DFT results

Within transition-state theory on HSE06-D3(BJ)//r2SCAN+rVV10, the reaction [C2H3O2]* + Ru(PhEt)(Et-chd) → [C2H3O2]Ru(PhEt)* + Et-chd (Ru(PhEt)(Et-chd) = (1-ethyl-1,4-cyclohexadiene)(ethylbenzene)ruthenium) at a full inhibitor layer of acetic acid (bound by AcOH + OH* → C2H3O2* + H2O; 3.4 per nm²), less one molecule per cell, on a-SiO2 (4.1 OH/nm²) (1.45 nm² cell, gas at 10 Pa) (remark: not checked against measurements; crowded by its periodic images; from a constrained structure, not a true saddle; one patch of a glass that a learned potential made; the products lie above the transition state; the slab has a lower form; with estimated vibrations) is found to have a log10[k(250 °C)/s⁻¹] for the adsorbed precursor state reacting of -12.9.